Calculated properties

Sr2H3I in No. 164 by r²SCAN => volume 19.9 A^3/atom
Hf2Ni2Bi5 in R3m by r²SCAN => volume 27.1 A^3/atom
Sr(OH)F in No. 31 by r²SCAN => static relative permittivity 7.1
SnPo in No. 166 by r2SCAN+rVV10 => E_f -0.16 eV per atom
Rb5Bi4 in No. 12 by r2SCAN+rVV10 => spectral width of the transparent region above the lowest plasmon frequency 0.40 eV, hyperbolic bandwidth 0.15 eV, metric chroma (C*) 8, CIE L* 58, a* (+ red, − green) 2, color coordinate b* -8
Rb3TaO4 in No. 121 by r²SCAN (remark: without LO-TO splitting) => top zone-centre optical mode 828 cm^-1
Li2MgCd2Ga in No. 51, wavelength: 250, thickness: 10 by GGA-PBEsol => smallest principal value of ħω_p 6.13 eV, Ep,mid/Ep,max of the three principal plasma energies 0.90, optical reflectance for 250 nm light 71 %, plasmonic figure of merit −ε′/ε″ at 250 nm 2.10, CIE L* 91, a* (+ red, − green) 0.00
KNaSiF6 in No. 216 by HSE => computed minimum direct band gap 9.72 eV